Calculated properties

Na3Au3Sb2 [R-3m] | DFT (PBE) | density 7.287 g/cm³ | mean distance to the nearest neighbour 2.971 Å | lattice constant a 5.815 Å | lattice constant c 21.09 Å | mean distance from the Na site to its first shell of neighbours 3.580 Å
InGaNAs [R3m] | DFT (PBE) | density of states within about 0.2 eV of the Fermi level 0.107 states/eV per atom
Ag2TaNbO6 [R3] | PBE0@PBE | calculated band gap 4.3 eV
Na3Cl2Br [P-6m2], +1.5% biaxial strain in the (0001) plane | DFT (PBEsol) | volume 24 Å³/atom
TiVO4 [Imm2] | WC (remark: doubtful: it includes the strain energy of another functional's geometry) | energy of formation -2.7 eV/atom
YScAlN3 [Imm2], +2.4% uniaxial strain along [001] | DFT (PBEsol) | mean electron mass 0.29 m_e
CuGaS2 (copper gallium disulfide) [P3m1] | SevenNet-l3i5 (machine-learned potential) | elastic constant C44 20.58 GPa | Poisson's ratio (Hill average) 0.335 | longitudinal speed of sound in a polycrystal 4.925 km/s | transverse speed of sound in a polycrystal 2.452 km/s | elastic Debye temperature 305.5 K; vs expt.: CuGaS2 (I-42d): Debye temperature 356 K (T to 0 K limit)
WMoSiN [Pmm2], +3% uniaxial strain along [010], other dimensions held | DFT (PBE) | mean distance to the nearest neighbour 2.296 Å | shortest distance from Mo to its first shell of neighbours 2.201 Å | longest distance from Mo to its first shell of neighbours 2.201 Å
CeMg2Si2-type BaPd2As2 | vdW-DF-cx (remark: doubtful: it includes the strain energy of another functional's geometry) | energy of formation -0.8 eV/atom
Pb4SnS2Te3 [C2/m] | DFT (PBEsol) | shortest distance from Te to its first shell of neighbours 3.118 Å | longest distance from Te to its first shell of neighbours 3.269 Å
Si2N2O [Cmc21], +1% uniaxial strain along [010] | DFT (PBE) | lowest optical phonon at the zone centre (negative if imaginary) 171.3 cm⁻¹ | mean electronic relative permittivity 3.360 | long-wavelength refractive index (mean over directions) 1.833; vs expt.: unstrained Si2N2O (sinoite, Cmc21): refractive index 1.74 (at 589 nm, least principal value)
Mo2ReS5Se, freestanding sheet, +2% uniaxial strain along a shortest lattice vector, other dimensions held | PET-MAD-S 1.6 (machine-learned potential) | energy relative to the unstrained cell 4.467 meV/atom | uniaxial stress, positive in tension 2.272 N/m
tetragonal Ruddlesden-Popper Sr3Hf2O7 [I4/mmm] | DFT (PBEsol) | hole mass (harmonic mean over directions) 1.349 m_e
GeSi7 [Cmm2], at 1.5 GPa | DFT (PBE) | volume 22 Å³/atom
GaC2N [P2221] | SevenNet-0 (machine-learned potential) (remark: doubtful: it relaxed to a cell whose proportions differ from the given one's by over 8%) | elastic Debye temperature 805.9 K
ScGa2In3N6 [C2/m] | DFT (PBEsol) | hole mass (harmonic mean over directions) 0.601 m_e